Relaxed structures from a DFT study of the gas-phase abstraction Ga(C2H5)3 + O → Ga(C2H4)(C2H5)2 + OH

They can include metastable forms and fragments. Learned potentials proposed many of the starting structures.

The products' complex (6 C, 1 Ga, 15 H and 1 O atoms, triplet), relaxed in ωB97X-D3(BJ):
23
pbc="F F F"
Ga -0.105 0.778 0.569
C 0.572 -1.565 0.003
H 0.726 -1.377 -1.066
H 1.454 -1.457 0.643
C -0.56 -2.419 0.458
H -1.447 -2.304 -0.182
H -0.267 -3.487 0.427
H -0.835 -2.186 1.499
C -1.847 0.732 -0.359
H -2.308 1.72 -0.183
H -2.497 0.004 0.152
C -1.768 0.45 -1.862
H -2.755 0.51 -2.351
H -1.37 -0.558 -2.069
H -1.107 1.166 -2.377
C 1.573 1.666 -0.07
H 1.411 2.749 0.079
H 1.656 1.482 -1.154
C 2.735 1.163 0.685
H 2.993 1.578 1.664
H 0.642 0.607 2.799
H 3.3 0.291 0.343
O -0.197 0.457 2.353

The reactants' complex (6 C, 1 Ga, 15 H and 1 O atoms, triplet), relaxed in ωB97X-D3(BJ):
23
pbc="F F F"
Ga 0.185 0.08 -0.938
C 0.01 -1.221 1.176
H -0.497 -0.42 1.728
H -0.639 -1.963 0.699
C 1.402 -1.607 1.541
H 2.017 -0.734 1.807
H 1.389 -2.278 2.423
H 1.89 -2.155 0.721
C -1.751 0.376 -1.188
H -1.849 1.141 -1.98
H -2.158 0.842 -0.274
C -2.546 -0.879 -1.562
H -3.614 -0.66 -1.726
H -2.492 -1.647 -0.773
H -2.157 -1.343 -2.483
C 1.55 1.379 -0.348
H 1.743 2.036 -1.215
H 2.499 0.853 -0.155
C 1.128 2.218 0.863
H 0.177 2.747 0.681
H 0.981 1.596 1.761
H 1.88 2.983 1.123
O 0.85 -1.342 -1.88
